Simulation summary

Be$_2$Sn$_2$AsP$_3$ (#5), Zn interstitial defect; the study of a defect (r²SCAN, against HSE06's band edges); defect formation enthalpy at mid-gap E$_F$ under the growth conditions most favourable to the defect 2.87 eV; midgap interstitial formation energy E$_{form}$ relative to the elemental phase 2.60 eV
ScInSe2 (R-3m), Mg on Sc's site; the study of a defect (r²SCAN+rVV10, against HSE06's band edges); defect formation enthalpy at mid-gap E$_F$ under the growth conditions most favourable to the defect -0.17 eV
Si$_2$BAs (#122), N interstitial defect; the study of a defect (r²SCAN, against HSE06's band edges); defect formation enthalpy at mid-gap E$_F$ under the growth conditions most favourable to the defect 3.87 eV; midgap interstitial formation energy E$_{form}$ relative to the elemental phase 1.32 eV
ReTe2 (P-1), interstitial Co; the study of a defect (r²SCAN+rVV10, against HSE06's band edges); defect formation enthalpy at mid-gap E$_F$ under the growth conditions most favourable to the defect 1.69 eV; midgap interstitial formation energy E$_{form}$ relative to the elemental phase 1.61 eV
Pb5Zr2Ti3O15 (Pmm2), interstitial Cl; the study of a defect (r²SCAN, against HSE06's band edges, with one trapped carrier's self-interaction removed); defect formation enthalpy at mid-gap E$_F$ under the growth conditions most favourable to the defect 2.65 eV; midgap interstitial formation energy E$_{form}$ relative to the elemental phase 0.98 eV
LaAl$_3$O$_6$ (#15), Ni interstitial defect; the study of a defect (r²SCAN, against HSE06's band edges); defect formation enthalpy at mid-gap E$_F$ under the growth conditions most favourable to the defect 1.58 eV; midgap interstitial formation energy E$_{form}$ relative to the elemental phase 1.58 eV
Cs$_2$LiVO$_4$ (#36), H interstitial defect; the study of a defect (r²SCAN, against HSE06's band edges); defect formation enthalpy at mid-gap E$_F$ under the growth conditions most favourable to the defect 1.15 eV
C$_6$H$_{12}$O (#7), As-on-O substitution; the study of a defect (r²SCAN+rVV10, against HSE06's band edges); defect formation enthalpy at mid-gap E$_F$ under the growth conditions most favourable to the defect 2.12 eV